DFT (PBEsol) gives Pd substituting for Ni in CoNi2Au3Sn6 (space group C2/m) (25% Pd) a density of states N(E) averaged over approximately EF ± 0.4 eV of 0.492 states/eV per atom.
BEEF-vdW gives Pb at the Ti position (site 1 of 2) in Ti4ZnInO2 (space group P-6m2, no. 187) (substituted fraction x = 1/16) a density of states N(E) averaged over approximately EF ± 0.4 eV of 0.668 states/eV per atom.
optB86b-vdW predicts that Ca3Zn8In3 (space group C2/m, no. 12) has a density of states N(E) averaged over approximately EF ± 0.4 eV of 0.391 states/eV per atom.
r2SCAN meta-GGA gives Zr at the Ca position in CaMgY2Au4 (space group R-3m, no. 166) (substituted fraction x = 1/4) a density of states N(E) averaged over approximately EF ± 0.4 eV of 0.519 states/eV per atom.
EV93 gives IrWO5 (space group Pm, no. 6) a density of states N(E) averaged over approximately EF ± 0.4 eV of 0.270 states/eV per atom.
r2SCAN meta-GGA gives a neutral vacant Fe site (site 1 of 2) in Fe6GaGe (space group P-6m2, no. 187) (24-atom host supercell) a density of states N(E) averaged over approximately EF ± 0.4 eV of 0.586 states/eV per atom, a spin polarization around the Fermi energy of -34.91 %, a net spin magnetisation per cell of 41.37 Bohr magnetons and a largest local spin magnetic moment μ_spin of 2.586 Bohr magnetons.
DFT (PBEsol) gives Hg at the Ga position (5-fold site) in Sr2AgZn4Ga3 (space group C222, no. 21) (substituted fraction x = 1/9) a density of states N(E) averaged over approximately EF ± 0.4 eV of 0.420 states/eV per atom.
HISS gives a neutral vacant P site (4-fold site) in Mo2P3 (space group P-6m2, no. 187) (35-atom host supercell) a density of states N(E) averaged over approximately EF ± 0.4 eV of 0.219 states/eV per atom.
TM predicts that a substitutional Zr dopant in hexagonal close-packed Y (substituted fraction x = 1/36) has a density of states N(E) averaged over approximately EF ± 0.4 eV of 1.679 states/eV per atom.
DFT-LDA predicts that Mn3Co (space group P63/mmc, no. 194) has a density of states N(E) averaged over approximately EF ± 0.4 eV of 1.125 states/eV per atom.
DFT (PBEsol) gives MnFe5CoNi5 (space group P4mm, no. 99) a density of states N(E) averaged over approximately EF ± 0.4 eV of 0.992 states/eV per atom, a spin polarization around the Fermi energy of -5.44 %, a GH of 114.5 GPa, an E_Hill of 292.7 GPa, an elastic stiffness constant C11 of 428.7 GPa and an elastic stiffness constant C12 of 49.29 GPa.
DFT (PBEsol) gives Cu at the Mn position in TiMnAl2 (space group P4/mmm, no. 123) (substituted fraction x = 1/8) a density of states N(E) averaged over approximately EF ± 0.4 eV of 0.750 states/eV per atom, a spin polarization around the Fermi energy of -20.94 %, a net spin magnetisation per cell of 16.62 Bohr magnetons and a largest local spin magnetic moment μ_spin of 2.352 Bohr magnetons.
HSE06 hybrid DFT predicts that Ba at the La position in LaScC (space group Pmmn, no. 59) (substituted fraction x = 1/12) has a density of states N(E) averaged over approximately EF ± 0.4 eV of 0.574 states/eV per atom.
optPBE-vdW gives a neutral vacant Ti site (site 2 of 2) in Ti5TaIr2 (space group P-4m2, no. 115) (32-atom host supercell) a density of states N(E) averaged over approximately EF ± 0.4 eV of 1.180 states/eV per atom.
DFT (PBEsol) predicts that Ca2MgAg4Al3 (space group P-4m2, no. 115) has a density of states N(E) averaged over approximately EF ± 0.4 eV of 0.508 states/eV per atom.
DFT (PBEsol) gives Li at the Cu position (site 1 of 3) in Mg2HfCu9 (space group R-3m, no. 166) (substituted fraction x = 1/36) a density of states N(E) averaged over approximately EF ± 0.4 eV of 0.495 states/eV per atom.
vdW-DF-cx gives a neutral C interstitial in ZrCoC (space group P-62m, no. 189) (27-atom host supercell) a density of states N(E) averaged over approximately EF ± 0.4 eV of 0.512 states/eV per atom, a spin polarization around the Fermi energy of -18.59 %, a net spin magnetisation per cell of 6.679 Bohr magnetons and a largest local spin magnetic moment μ_spin of 0.969 Bohr magnetons.
DFT (PBEsol) gives a neutral vacant Fe site in HfFe2B2 (space group I4/mmm, no. 139) (40-atom host supercell) a density of states N(E) averaged over approximately EF ± 0.4 eV of 0.650 states/eV per atom, a spin polarization around the Fermi energy of -13.06 %, a net spin magnetisation per cell of 3.961 Bohr magnetons and a largest local spin magnetic moment μ_spin of 1.503 Bohr magnetons.
DFT (PBEsol) predicts that neutral Ta on the Nb site in ordered Ta0.5Nb0.5W3 (space group P4/mmm, no. 123) (32-atom host supercell) has a density of states N(E) averaged over approximately EF ± 0.4 eV of 0.405 states/eV per atom.
r2SCAN+rVV10 gives Ca at the Ba position (site 2 of 2) in Ba3Fe2AlO9 (space group P-3m1, no. 164) (substituted fraction x = 1/9) a density of states N(E) averaged over approximately EF ± 0.4 eV of 0.207 states/eV per atom, a spin polarization around the Fermi energy of 21.34 %, a net spin magnetisation per cell of 21.07 Bohr magnetons and a largest local spin magnetic moment μ_spin of 3.667 Bohr magnetons.
DFT-LDA gives LaNi2Al3 (space group P6/mmm, no. 191) a density of states N(E) averaged over approximately EF ± 0.4 eV of 0.634 states/eV per atom.
HSE06 hybrid DFT predicts that a neutral Ba interstitial in Ba5Ge2Bi (space group I4/mcm, no. 140) (32-atom host supercell) has a density of states N(E) averaged over approximately EF ± 0.4 eV of 0.536 states/eV per atom.
HISS predicts that Ag at the Cd position in BaPt2Cd4 (space group P42/mnm, no. 136) (substituted fraction x = 1/16) has a density of states N(E) averaged over approximately EF ± 0.4 eV of 0.277 states/eV per atom.
AM05 predicts that Pb2AsI (space group R3m, no. 160) has a density of states N(E) averaged over approximately EF ± 0.4 eV of 0.104 states/eV per atom.
r2SCAN meta-GGA predicts that ScTi2Co3 (space group P4/mmm, no. 123) has a density of states N(E) averaged over approximately EF ± 0.4 eV of 0.442 states/eV per atom, a spin polarization around the Fermi energy of 64.94 % and a largest local spin magnetic moment μ_spin of 1.333 Bohr magnetons.
r2SCAN+D3(BJ)-ATM predicts that Hf3Zr2CN4 (space group R3m, no. 160) has a density of states N(E) averaged over approximately EF ± 0.4 eV of 0.273 states/eV per atom.
r2SCAN meta-GGA gives TiV3O8 (space group Immm, no. 71) a density of states N(E) averaged over approximately EF ± 0.4 eV of 0.432 states/eV per atom, a spin polarization around the Fermi energy of 99.72 %, a largest local spin magnetic moment μ_spin of 1.106 Bohr magnetons and an energy of mixing ΔE_mix (reference states: VO2 and TiO2, both in space group Pnnm) of 21.01 meV per atom.
DFT (PBEsol) predicts that a neutral vacant Cu site (next to 7 Al and 5 Cu) in AgCu2Al5 (space group Cm, no. 8) (24-atom host supercell) has a density of states N(E) averaged over approximately EF ± 0.4 eV of 0.316 states/eV per atom.
DFT-LDA predicts that CuAsSe (space group Pnma, no. 62) has a density of states N(E) averaged over approximately EF ± 0.4 eV of 0.158 states/eV per atom.
DFT (PBEsol) gives Al substituting for Zn in La2ZnVO6 (space group R-3) (1 in 4) a density of states N(E) averaged over approximately EF ± 0.4 eV of 0.361 states/eV per atom, a spin polarization around the Fermi energy of 98.58 %, a net spin magnetisation per cell of 5 Bohr magnetons and a largest local spin magnetic moment μ_spin of 0.989 Bohr magnetons.
DFT (PBEsol) predicts that Bi at the Sn position (site 3 of 3) in Sn5Se7 (space group C2/m, no. 12) (10% Bi substitution) has a density of states N(E) averaged over approximately EF ± 0.4 eV of 0.336 states/eV per atom.
DFT (PBEsol) gives Rh3CuZn2 (space group Cmmm, no. 65) a density of states N(E) averaged over approximately EF ± 0.4 eV of 1.151 states/eV per atom, a GH of 72.34 GPa, an E_Hill of 194.4 GPa, a Poisson's ratio (Voigt–Reuss–Hill average) of 0.344, a polycrystalline longitudinal sound velocity of 5.313 km s⁻¹ and a speed of sound (shear waves, polycrystal) of 2.594 km s⁻¹.